Calculated properties

crystal; case; method; remark; result
clean GaN(0001)-(2×2) with Ga adatoms; neutral In atom on Ga's site, cell cross-section 1.05 nm² parallel to the surface; r2SCAN+rVV10; this method missed its lab check; "segregation energy from the fifth atomic layer to an adatom's place (negative if favourable) -1.30 eV; segregation energy from the fifth atomic layer to the top atomic layer (a site that bears an adatom) (negative if favourable) -0.81 eV; segregation energy from the fifth atomic layer to the top atomic layer (a threefold site) (negative if favourable) -0.57 eV; segregation energy from the fifth atomic layer to the third atomic layer (negative if favourable) 0.00 eV"
clean GaN(0001)-(2×2) with Ga adatoms; neutral B atom on Ga's site, cell cross-section 1.05 nm² parallel to the surface; ωB97M-V//r2SCAN+rVV10; r2SCAN+rVV10 missed its lab check; "segregation energy from the fifth atomic layer to an adatom's place (negative if favourable) 0.95 eV; segregation energy from the fifth atomic layer to the third atomic layer (negative if favourable) -0.25 eV"